aqueous [WO2Cl(OH)3]²⁻ (distorted octahedral, singlet) was studied in B3LYP-D4/C-PCM with no outer waters, where its W-Cl distance equals 2.899 Å, its shortest bond length from W to oxo equals 1.744 Å, its longest bond length from W to oxo equals 1.767 Å, its shortest tungsten–hydroxide bond length equals 1.982 Å and its d_max(W–OH) equals 2.044 Å.